DFT results

OsPdSb [F-43m, #216] / r2SCAN+SOC / volume: 18.7 Å³ per atom
ordered Na0.5K0.5Br [Fm-3m, #225] / LDA / volume: 25.3 Å³ per atom
CaMg2Zn3 [P4/mmm, #123] / r2SCAN / volume: 19.5 Å³ per atom
MgSnN2 [I-42d, #122], -1% uniaxial strain parallel to [100] / PET-MAD-S 1.6 (machine-learned potential) / volume: 14.0 Å³ per atom
TiZr2Ru [I4/mmm, #139] / PET-MAD-S 1.6 (machine-learned potential) / volume: 19.0 Å³ per atom
Ga2AlNSb2 [Imm2] / r2SCAN / volume: 21.2 Å³ per atom
ordered Hf0.5Zr0.5S2 [P-3m1, #164], +2.25% (0001) biaxial strain / MACE-MPA-0+D3(BJ) (machine-learned potential) / volume: 22.5 Å³ per atom
AlVO4 [F-43m], +2% biaxial strain in the (001) plane / PBEsol / volume: 21.4 Å³ per atom